First-principles data

Au6In2Sn (C2/m) by vdW-DF3-opt1 → formation energy from the elements -0.12 eV/atom
hexagonal MgRh2 (P63/mmc), (10-10) surface, 13.2 Å film by PET-OMAD-S (machine-learned potential) → surface energy per unit area 1.62 J m⁻²